HSEsol predicts that an atomically thin sheet of AlBN2 has an electron affinity of 1.69 eV.
DFT-PBEsol predicts that B_{C} in rhombohedral Si2CGe [No. 160] (1 in every 7 substituted) (remark: doubtful) has a substitution energy of -1.30 eV.
Stillinger-Weber (force field) gives rhombohedral CdZnSeTe [No. 160] a volume of 28.1 Å³ per atom.
DFT (LDA) predicts that cubic W [No. 229] has a density of states within about 0.2 eV of the Fermi level of 0.479 states/eV per atom and a mean Fermi velocity of 8.282 10⁵ m/s.